First-principles data

crystal, system, functional, remark, "ΔE_B(Ga 1s, initial state) with respect to the pristine-film Ga average [eV]", change in the atom's initial-state Ga 1s binding energy on introducing the defect [eV]
amorphous phase of InGaZnO4 (270 K/ps quench), "Ga atom (with a share of the trapped electrons; neighbours O at 1.86, 1.87 and 1.88 Å; nearest metal Zn at 2.54 Å; 1.76 Å from the defect) at an O vacancy (charge 0; the missing O was bonded to 2 Ga and 1 Zn; nearest metals Zn at 1.6 Å, Ga at 1.8 Å, Ga at 1.8 Å, Zn at 3.2 Å and In at 3.4 Å)", r2SCAN, not checked against measurements; a learned potential made the glass; with the core hole its sign may differ, 0.34, 0.49